Compound, Space group, Case, Functional, Remark, ΔE (vs. Cmmm phase) [meV atom⁻¹]
U3O8, Cmmm, C222 starting geometry, HSE12s, doubtful: it includes the strain energy of another functional's geometry, 0.02